[HSE12] β′-molybdic anhydride [P21/c]: calculated energy gap = 3.14 eV [measured: MoO3 (Pnma): band gap = 2.9 eV (crystalline)]
[WC] HfMnSb [P4/nmm] (remark: doubtful: it includes the strain energy of another functional's geometry): formation energy per atom = -0.26 eV per atom
[DFT (r2SCAN)] Pb5SO8 [P21/c], -2% (001) biaxial strain: E_strained − E_unstrained = 2.651 meV/atom, mean in-plane stress (negative in compression) = -1.327 GPa
[DFT (r2SCAN)] SrMoFeP2 [I-4m2], spins 120° spiral (remark: doubtful): energy relative to the FM-initialized state = 20.53 meV per Fe atom
[PET-OMat-S (machine-learned potential)] Li2PbSnS2Se2 [P2], P2 order with 44% unlike pairs (remark: doubtful): formation energy per atom = -0.78 eV per atom
[r2SCAN+D3(BJ)] C22H18O2 [P-1], pressure: 2 GPa (remark: doubtful): CBM effective mass = 5.14 mₑ
[rVV10] C18H12F4 [P-1] (remark: doubtful: the cell isn't fully relaxed): calculated energy gap = 1.37 eV
[DFT (LDA)] Cd3AlGa2Bi3Te3 [Cc] (remark: doubtful: it includes the strain energy of another functional's geometry): formation energy per atom = -0.16 eV per atom
[GW (G0W0@r2SCAN)] MoS2 [P-6m2]: calculated energy gap = 1.45 eV
[hybrid DFT (HSE06)] Ga2Al2NP3 [Cm], -1% (100) biaxial strain: maximum first-shell Al–neighbour separation r_max = 2.056 Å, out-of-plane strain normal to (100) = 0.461 %
[PET-MAD-S 1.6 (machine-learned potential)] Ba2SbVN4 [P4mm] (remark: without LO-TO splitting): highest-frequency Γ mode without LO–TO splitting = 843 cm⁻¹
[EAM (force field)] Al2Co5Ni [I4/mmm]: lowest q = 0 optical phonon frequency ν_opt (minus sign if imaginary) = 96.70 cm⁻¹
[PBEsol+SOC] chromous sulfide (CrS) [P63/mmc], +1.2% (0001) biaxial strain: total magnetic moment per atom = 0.00 Bohr magnetons per atom
[DFT (r2SCAN)] Al2SnTe [I-42d]: formation energy per atom = -0.16 eV per atom
[PBEsol+DMFT] Ni2Co4Al3 [P-3m1]: largest local d moment surviving at long times in the paramagnet = 0.598 μB, maximum short-time (τ = 0) d-shell moment = 1.479 μB, quasiparticle mass renormalization = 2.033
[PET-OMAD-S (machine-learned potential)] Hf6GeSi [Pm-3] (remark: without LO-TO splitting): highest-frequency Γ mode without LO–TO splitting = 216 cm⁻¹
[Tersoff (force field)] 21R-carborundum [R3m], +2.25% [1-100]/[11-20] shear strain: E_strained − E_unstrained = 2.959 meV/atom, shear stress τ = 4.066 GPa
[RPA@r2SCAN] Nb2CrRh [P4/mmm] (remark: doubtful: it includes the strain energy of another functional's geometry): formation energy per atom = -0.18 eV per atom
[DFT-PBEsol] L10 CoPt [P4/mmm], +1% uniaxial strain along [001]: calculated energy gap = 0.00 eV [measured: unstrained CoPt (phase not stated): band gap = 0 eV (metallic, no gap)]
[LDA+U] MnSO4 [Cmcm]: calculated energy gap = 3.22 eV
[B3LYP] brookite TiO2 [Pbca], +2.25% shear strain between [010] and [001]: calculated energy gap = 4.16 eV [measured: unstrained TiO2 (brookite, Pbca): band gap = 3.1 eV]
[DFT (r2SCAN)] Ti7C2N5 [C2/m]: mean atomic volume = 9.7 A^3/atom
[DFT-PBEsol] ErIrSi3 [I4mm], +1.6% [001] uniaxial strain: mean lateral strain ε_lat = -0.567 %
[hybrid DFT (HSE06)] In3Al4AsBi6 [R3m], +1.6% [0001] uniaxial strain: calculated energy gap = 0.00 eV